{"formula": "monoclinic Zr2GaLu3F20", "sg": "C2", "xc": "r²SCAN, of the electrons alone, at long wavelengths", "optical index n": 1.487, "birefringence magnitude": 0.008}
{"formula": "tetragonal MgSrGe", "sg": "P4/nmm", "xc": "r²SCAN+rVV10", "enthalpy of formation [eV per atom]": -0.7}
{"formula": "BiInO3", "sg": "R3c", "xc": "r2SCAN", "m*_DOS,e [m₀]": 2.49, "m*_e along the lightest axis [m₀]": 0.80, "effective electron mass m_n* in the direction of largest mass [m₀]": 1.42, "energy of the next band above the CBM at the same k-point, relative to the CBM [eV]": 1.03, "m*_DOS,h [m₀]": 12.60, "hole effective mass in the lightest direction [m₀]": 2.79}
{"formula": "tetragonal ordered Mg0.5Zn0.5Pd", "sg": "P4/mmm", "xc": "PBEsol", "intrinsic resistivity at 300 K [μΩ-cm]": 5}
{"formula": "Si2ON2", "sg": "Cc", "xc": "r²SCAN, averaged at 300 K", "mean hole effective mass m_h* [m₀]": 1.95}
{"formula": "rhombohedral PtBi2Se2", "sg": "R-3m", "xc": "r²SCAN+D3", "enthalpy of formation [eV per atom]": -0.2}
{"formula": "orthorhombic Al2O3", "sg": "Pbcn", "xc": "r2SCAN", "magnetization M [μB/atom]": 0.0}
{"formula": "trigonal Ge2SbSeBr2", "sg": "P-3m1", "xc": "HSE06+D3", "computed E_gap [eV]": 0.4}
{"formula": "tetragonal AlLuF6", "sg": "P42/mcm", "xc": "r2SCAN", "density ρ [g/cm3]": 6.02, "E_compound − E_competing phases [meV/atom]": 75, "E_coh per atom [eV per atom]": 5.70}
{"formula": "tetragonal Sn3PdBa", "sg": "I4mm", "xc": "r2SCAN", "r2SCAN electron-phonon resistivity at room temperature in the lowest-resistivity direction [μΩ-cm]": 17.30, "maximum-to-minimum directional resistivity ratio from the r²SCAN functional": 1.62, "electrical resistivity due to phonon scattering at 77 K, calculated with Ziman's formula and the r2SCAN functional [μΩ-cm]": 4.05, "r2SCAN phonon-limited TCR at room temperature [% per K]": 0.35, "Drude relaxation time at room temperature [fs]": 11.7, "ħω_p (r²SCAN) [eV]": 4.60}
{"formula": "tetragonal Pb2In2Ba", "sg": "I4/mmm", "xc": "PBEsol", "magnetization M [μB/atom]": 0.0}
{"formula": "scheelite-type LuAsO4", "xc": "r²SCAN+rVV10", "density ρ [g/cm3]": 7.83, "E_coh per atom [eV per atom]": 5.82}
{"formula": "Rb3IrO4", "sg": "I4/mmm", "xc": "r2SCAN", "enthalpy of formation [eV per atom]": -1.4}
{"formula": "cubic MnNi2Si", "sg": "Fm-3m", "xc": "r2SCAN", "density ρ [g/cm3]": 7.33, "E_compound − E_competing phases [meV/atom]": 70, "E_coh per atom [eV per atom]": 4.74, "N(E_F) [per eV per atom]": 0.50}
{"formula": "orthorhombic Tl4BO3Cl", "sg": "Amm2", "xc": "HSE06", "computed E_gap [eV]": 2.2}
{"formula": "o-MAX AlMo2TiC2", "xc": "PBEsol", "enthalpy of formation [eV per atom]": -0.5}
{"formula": "cubic PtMg2", "sg": "Fm-3m", "xc": "r2SCAN", "magnetization M [μB/atom]": 0.0}
{"formula": "trigonal Nb2SnCCl2", "sg": "P-3m1", "xc": "r²SCAN+rVV10", "magnetization M [μB/atom]": 0.0}
{"formula": "monoclinic MoBiK5O4", "sg": "P21", "xc": "r2SCAN", "static dielectric constant κ": 11}
{"formula": "1T-Lu2CCl2", "sg": "P-3m1", "xc": "G0W0 with spin-orbit coupling", "computed E_gap [eV]": 1.9}
{"formula": "monoclinic Sn2LuRbO6", "sg": "C2/m", "xc": "DD-r²SCANH with spin-orbit coupling", "computed E_gap [eV]": 5.8}
{"formula": "Zr2AsP", "sg": "R-3m", "xc": "r²SCAN+rVV10", "atomic volume [Å^3/atom]": 19}
{"formula": "trigonal Ge3Te2Se", "sg": "P3m1", "xc": "r²SCAN+D4", "atomic volume [Å^3/atom]": 26}
{"formula": "cubic TlSbO3", "sg": "Fd-3m", "xc": "r²SCAN+rVV10", "enthalpy of formation [eV per atom]": -1.4}